DFT results

PET-OMAD-S (machine-learned potential) predicts that Sn8SiC (Imm2) has a bulk modulus B of 53 GPa. LDA predicts that Si2GeC (P-4m2) (+1.6% uniaxial strain along [110]) has a volume of 14.9 Å³/atom.